Computed values

1. clean TiN(100) versus NH2/NH-terminated amorphous Si3N4 (4.3 and 4.3 nm⁻², respectively), initial uptake of tricarbonyl(1,3-cyclohexadiene)ruthenium after the inhibitor pyridine (100 Pa; a full layer wherever it stays), at 10 Pa precursor: transition-state theory on optB88-vdW//r²SCAN+rVV10 (no better than guessing on published processes) (remark: r2SCAN+rVV10 missed its lab check on sticking probabilities; first steps on ideal surfaces, not a film's selectivity; one patch of a glass that a learned potential made; the limits are for a further step that takes 1 s or no time; the slab has a lower form; this approach missed its lab check on selectivity; uptake on TiN(100) is rough) lower-bound log₁₀ uptake-rate ratio, TiN(100)/Si3N4, at 150 °C -16.2, lower-bound log₁₀ uptake-rate ratio, TiN(100)/Si3N4, at 250 °C -15.9, lower-bound log₁₀ uptake-rate ratio, TiN(100)/Si3N4, at 350 °C -15.7, upper-bound log10 uptake-rate ratio TiN(100)/Si3N4 at 150 °C -11.7, upper-bound log10 uptake-rate ratio TiN(100)/Si3N4 at 250 °C -9.9, upper-bound log10 uptake-rate ratio TiN(100)/Si3N4 at 350 °C -8.6